Computed values

Formula & Space group & Case & Functional & Remark & Result & lab value \\
\hline
monoclinic zinc lead mercury selenide ZnPbHg$_6$Se$_8$ & No. 6 & - & HSE06 & - & onset of the high-absorption region (α ≥ 10/μm) 2.077 eV; power reflection coefficient at 589 nm 30.11 %; n(589 nm) 3.346; optical constant k at λ = 589 nm 0.511; n(193 nm) 2.069; optical constant k at λ = 193 nm 1.393 & - \\
triclinic InTeO$_3$H & No. 2 & - & MGGAC & - & onset of the high-absorption region (α ≥ 10/μm) 4.020 eV; power reflection coefficient at 589 nm 12.57 %; n(589 nm) 2.099; optical constant k at λ = 589 nm 0.000; n(193 nm) 2.247; optical constant k at λ = 193 nm 1.085 & - \\
CaPb2O5 & P-1 & - & r2SCAN0 & - & onset of the high-absorption region (α ≥ 10/μm) 3.160 eV; power reflection coefficient at 589 nm 15.06 %; n(589 nm) 2.268; optical constant k at λ = 589 nm 0.000; n(193 nm) 1.937; optical constant k at λ = 193 nm 0.836 & - \\
trigonal YGeTaO$_6$ & No. 149 & (0001) biaxial strain, ε = -2% & mBJ & - & onset of the high-absorption region (α ≥ 10/μm) 5.759 eV; power reflection coefficient at 589 nm 9.827 %; n(589 nm) 1.913; optical constant k at λ = 589 nm 0.000; n(193 nm) 2.406; optical constant k at λ = 193 nm 0.961 & - \\
monoclinic InNbP$_2$O$_8$ & No. 12 & 9 GPa & HSE06 & - & onset of the high-absorption region (α ≥ 10/μm) 1.807 eV; power reflection coefficient at 589 nm 21.84 %; n(589 nm) 1.891; optical constant k at λ = 589 nm 1.149; n(193 nm) 1.872; optical constant k at λ = 193 nm 1.036 & - \\
Cd2Pb3S3Se2 & R-3m & - & HSE06 & - & onset of the high-absorption region (α ≥ 10/μm) 2.204 eV; power reflection coefficient at 589 nm 40.41 %; n(589 nm) 4.476; optical constant k at λ = 589 nm 0.244; n(193 nm) 1.059; optical constant k at λ = 193 nm 1.745 & - \\
cotunnite HfO$_2$ & - & - & GW (G0W0 from HSE06) & - & onset of the high-absorption region (α ≥ 10/μm) 6.874 eV; power reflection coefficient at 589 nm 14.03 %; n(589 nm) 2.198; optical constant k at λ = 589 nm 0.000; n(193 nm) 2.740; optical constant k at λ = 193 nm 0.039 & HfO2 (phase not stated): refractive index = 2.08 (at 480 nm) \\
Ag3GeF7 & R3m & - & BEEF-vdW & - & onset of the high-absorption region (α ≥ 10/μm) 3.333 eV; power reflection coefficient at 589 nm 9.652 %; n(589 nm) 1.891; optical constant k at λ = 589 nm 0.120; n(193 nm) 1.782; optical constant k at λ = 193 nm 0.344 & - \\
V2Se5 & Pmmn & - & rev-vdW-DF2 & - & onset of the high-absorption region (α ≥ 10/μm) 0.557 eV; power reflection coefficient at 589 nm 42.86 %; n(589 nm) 3.625; optical constant k at λ = 589 nm 1.996; n(193 nm) 1.167; optical constant k at λ = 193 nm 0.939 & - \\
orthorhombic Fr$_3$KBrCl$_3$ & No. 38 & - & HSE06 & - & onset of the high-absorption region (α ≥ 10/μm) 6.460 eV; power reflection coefficient at 589 nm 5.194 %; n(589 nm) 1.590; optical constant k at λ = 589 nm 0.000; n(193 nm) 1.891; optical constant k at λ = 193 nm 0.146 & - \\
orthorhombic lead cadmium selenide Pb$_3$CdSe$_4$ & No. 38 & - & HSE06 & - & onset of the high-absorption region (α ≥ 10/μm) 1.926 eV; power reflection coefficient at 589 nm 45.51 %; n(589 nm) 4.980; n(193 nm) 1.082; optical constant k at λ = 193 nm 1.893 & - \\
rhombohedral ordered Cd$_{0.75}$Hg$_{0.25}$S & No. 160 & under biaxial strain of +3% in the (11$\bar{2}$0) plane, other dimensions fixed & PBEsol & - & onset of the high-absorption region (α ≥ 10/μm) 2.092 eV; power reflection coefficient at 589 nm 23.86 %; n(589 nm) 2.818; optical constant k at λ = 589 nm 0.475; n(193 nm) 1.962; optical constant k at λ = 193 nm 1.432 & - \\
tetragonal LiBSe$_2$ & No. 122 & -1.5% uniaxial deformation along [001] & LDA & - & onset of the high-absorption region (α ≥ 10/μm) 3.718 eV; power reflection coefficient at 589 nm 23.30 %; n(589 nm) 2.866; optical constant k at λ = 589 nm 0.000; n(193 nm) 2.266; optical constant k at λ = 193 nm 2.352 & - \\
CsIF6 & R-3m & - & r2SCAN & - & onset of the high-absorption region (α ≥ 10/μm) 4.320 eV; power reflection coefficient at 589 nm 6.728 %; n(589 nm) 1.700; optical constant k at λ = 589 nm 0.000; n(193 nm) 1.623; optical constant k at λ = 193 nm 0.000 & - \\
tetragonal BaCu$_2$GeS$_4$ & No. 121 & - & RS-DDH & - & onset of the high-absorption region (α ≥ 10/μm) 3.128 eV; power reflection coefficient at 589 nm 20.91 %; n(589 nm) 2.685; optical constant k at λ = 589 nm 0.000; n(193 nm) 2.642; optical constant k at λ = 193 nm 1.127 & - \\
Pb4CdSe5 & I4/mmm & - & TM & - & onset of the high-absorption region (α ≥ 10/μm) 1.570 eV; power reflection coefficient at 589 nm 51.95 %; n(589 nm) 5.575; optical constant k at λ = 589 nm 1.782; n(193 nm) 1.274; optical constant k at λ = 193 nm 1.556 & - \\
trigonal yttrium lutetium nitride YLuN$_2$ & No. 164 & 12 GPa & MS1 & doubtful: the cell isn't fully relaxed & onset of the high-absorption region (α ≥ 10/μm) 1.016 eV; power reflection coefficient at 589 nm 26.50 %; n(589 nm) 2.830; optical constant k at λ = 589 nm 0.856; n(193 nm) 2.454; optical constant k at λ = 193 nm 0.992 & - \\
CdZnGeO4 & P2/m & - & PBEsol & - & onset of the high-absorption region (α ≥ 10/μm) 2.972 eV; power reflection coefficient at 589 nm 17.81 %; n(589 nm) 2.441; optical constant k at λ = 589 nm 0.198; n(193 nm) 2.248; optical constant k at λ = 193 nm 0.779 & - \\
rhombohedral cadmium tin chloride CdSnCl$_6$ & No. 148 & - & HSE06 & - & onset of the high-absorption region (α ≥ 10/μm) 3.979 eV; power reflection coefficient at 589 nm 10.78 %; n(589 nm) 1.977; optical constant k at λ = 589 nm 0.000; n(193 nm) 2.267; optical constant k at λ = 193 nm 0.397 & - \\
tetragonal Rb$_2$SnH$_5$F & No. 107 & +2.25% uniaxial deformation along [100] & TASK & - & onset of the high-absorption region (α ≥ 10/μm) 6.620 eV; power reflection coefficient at 589 nm 4.601 %; n(589 nm) 1.546; optical constant k at λ = 589 nm 0.000; n(193 nm) 1.935; optical constant k at λ = 193 nm 0.061 & - \\
tetragonal ordered Sn$_{0.25}$Ge$_{0.5}$Si$_{0.25}$S$_2$ & No. 81 & keeping the SnGe$_2$SiSe$_8$ lattice & HSE06 & - & onset of the high-absorption region (α ≥ 10/μm) 3.625 eV; power reflection coefficient at 589 nm 17.67 %; n(589 nm) 2.450; optical constant k at λ = 589 nm 0.000; n(193 nm) 2.327; optical constant k at λ = 193 nm 1.831 & - \\
orthorhombic ScSeCl & No. 59 & - & MS1 & - & onset of the high-absorption region (α ≥ 10/μm) 2.917 eV; power reflection coefficient at 589 nm 21.06 %; n(589 nm) 2.696; optical constant k at λ = 589 nm 0.002; n(193 nm) 1.511; optical constant k at λ = 193 nm 1.439 & - \\
trigonal Pb$_5$ZnS$_3$Te$_3$ & No. 156 & - & GW (G0W0 from r2SCAN) & - & onset of the high-absorption region (α ≥ 10/μm) 1.819 eV; power reflection coefficient at 589 nm 48.55 %; n(589 nm) 5.346; optical constant k at λ = 589 nm 1.137; n(193 nm) 1.190; optical constant k at λ = 193 nm 1.847 & - \\
rhombohedral CO$_2$ & No. 166 & 1 GPa & mTASK & - & onset of the high-absorption region (α ≥ 10/μm) 10.21 eV; power reflection coefficient at 589 nm 3.215 %; n(589 nm) 1.437; optical constant k at λ = 589 nm 0.000; n(193 nm) 1.544; optical constant k at λ = 193 nm 0.000 & CO2 (cubic) at ambient pressure: refractive index = 1.4 (at 589 nm, solid CO2) \\